Calculated properties

Calculations on the reaction Si-H* + MoCl5 → Si-Cl* + MoHCl4 (ligand's swap with surface hydrogen) on H-passivated Si(100)-(2×1), each dimer atom bonded to one H (1.18 nm² simulation cell) with transition-state theory on HSE06-D3(BJ)//r2SCAN+rVV10 with a ωB97M-V cluster correction (remark: not checked against measurements) yield a log10 of the gas-surface reaction rate in s⁻¹ per free site at a reactant gas pressure of 1 Torr and 100 °C of 1.5, a log10 of the gas-surface reaction rate in s⁻¹ per free site at a reactant gas pressure of 1 Torr and 200 °C of 1.1, a log10 of the gas-surface reaction rate in s⁻¹ per free site at a reactant gas pressure of 1 Torr and 300 °C of 1.0, a log10 of the gas-surface reaction rate in s⁻¹ per free site at a reactant gas pressure of 1 Torr and 400 °C of 0.9, a log10 k (s⁻¹) for barrier crossing from the adsorbed state, 100 °C of 2.1 and a log10 k (s⁻¹) for barrier crossing from the adsorbed state, 200 °C of 4.2.